First-principles data

compound, system, functional, quadrupole coupling eQVzz/h of ³³S [MHz], net spin on the atom (in its Voronoi cell) [electrons]
4H-silicon carbide, "(Be_Si–S_C) defect complex, 4H polytype, charge +1, spin 1/2, on the hexagonal site of Si and the quasi-cubic site of C, about C1 symmetry, nucleus: S with 1 Be at 2.09 Å and 3 Si at 2.17 to 2.19 Å, part of the defect, 3.08 Å from the atom with the most spin", r²SCAN on HSE06 geometries, 9.80, 0.023